clean α-Al₂O₃(0001) slab, C atom (bonded to 3 H and Si; C-Si 1.86 Å) of intact adsorbed SiMe3(OMe), coverage 0.73 per nm² by PBEsol ΔSCF on r2SCAN+rVV10 geometries (remark: its lab check passed, but had no case like this; at best metastable, as a reacted form is lower) -> C 1s core-electron binding energy (CEBE) from the adsorbate-free substrate's vacuum level on a scale anchored to one measured line 290.22 eV
third intermediate in the aqueous cleavage of the Si-O bond of SiF3-OB(OH)2 (a cluster model of borosilicate glass) by water, 3 further explicit waters, in pure water, associative path; at this point: adduct by ωB97M-V/SMD//B3LYP-D4 -> Si–O(leaving group) Wiberg bond index 0.32, IAO partial charge of the central Si 2.04 e, partial charge on the leaving oxygen from intrinsic atomic orbital analysis -0.71 e
amorphous InGaZnO_x (In/Ga/Zn molar ratio 3/1/1), O atom (bonded to 4 In; to 3 In without the defect; 3.36 Å from the defect) at interstitial H (charge -1; as a hydroxyl; nearest metals In at 2.7 Å, In at 2.8 Å, In at 2.9 Å, Ga at 2.9 Å and Zn at 3.1 Å) by LAK on r2SCAN geometries (remark: such values missed their lab check; a learned potential made the glass; it may ionize in a larger cell; metals trap two of the electrons, and in HSE06 such forms are almost never as stable as charge +1; includes a lasting rearrangement of the glass) -> ¹⁷O C_Q -1.85 MHz
amorphous In-Ga-Zn oxide (In:Ga:Zn = 10:1:1), In atom (bonded to 6 O at 2.13 to 2.26 Å), defect-free, quenched sample 1 by LAK on r2SCAN geometries (remark: such values missed their lab check, which had only other elements; a learned potential made the glass) -> C_Q (e²qQ/h) of ¹¹⁵In 138 MHz